Calculated properties

SiSn (space group #186); MACE-MPA-0 (machine-learned potential); volume: 27.3 Å³ per atom